Pd6Ge2P [P-6, no. 174] by r2SCAN → ΔHf -0.5 eV/atom